First-principles data

1. InGaTe2 (I222, #23), +1.6% biaxial strain in the (001) plane: PBE distance from Te to its farthest first-shell neighbor 2.859 angstrom, strain along the (001) plane normal -1.362 %
2. WMo2VTe8 (Pm, #6), -1.2% biaxial strain in the (001) plane: PBE+D3(BJ) distance from Te to its farthest first-shell neighbor 2.795 angstrom, strain along the (001) plane normal 1.049 %
3. Sn3Sb2Te6 (C2/m, #12), +1.5% biaxial strain in the (010) plane: PBEsol distance from Te to its farthest first-shell neighbor 3.209 angstrom, strain along the (010) plane normal -0.246 %
4. Cd2Sn2S3Te (Pmmm, #47), at 2 GPa: PBE distance from Te to its farthest first-shell neighbor 2.983 angstrom, volumetric strain -3.335 %